Pt₃Ga(101) surface (P4/mbm)
functional: the study of adsorption in HSE06 (starting from r2SCAN's structures)
adsorption energy E_ads of CO calculated with the HSE06 hybrid functional: -1.939 eV

WRh₃₁ (Pm-3m)
functional: revTPSS
magnetic moment: 0.00 μB/atom

Ti15MnSi16 (Cm)
functional: DFT-r2SCAN
bulk modulus: 149 GPa

Cs₁₂Pb₁₁ZnBr₂₄Cl₁₂ (P1)
functional: r2SCAN, from the elastic constants
longitudinal sound velocity vl (polycrystalline average): 2.37 km/s
polycrystalline transverse sound velocity: 1.23 km/s
elastic Debye temperature: 121 K

Mg₂NbN₃ (P2₁/c)
functional: DFT-r2SCAN
theoretical band-gap energy: 1.69 eV

W₂₄Mo₇Ge (Fm-3m)
functional: DFT-r2SCAN
mass density: 16.94 g/cm³
decomposition energy (negative if stable): 53 meV atom⁻¹
cohesion energy: 7.30 eV atom⁻¹
N(EF): 0.35 per eV per atom

Ba₃SiO₅ (I4/mcm), gap: HSE06, wavelength: 589, thickness: 500
functional: HSE06 (with r2SCAN's spin-orbit coupling added)
theoretical energy gap including spin-orbit interaction: 4.99 eV
theoretical difference between the minimum direct and fundamental band gaps including spin–orbit coupling: 0.03 eV

BeSiAsP(010) surface (Cc)
functional: the study of adsorption in HSE06+D4 (starting from r2SCAN's structures)
O adsorption energy (HSE06+D4): 0.08 eV
S adsorption energy (HSE06+D4): -0.40 eV
oxygen adsorption energy minus sulfur adsorption energy using HSE06 with the D4 dispersion correction: 0.481 eV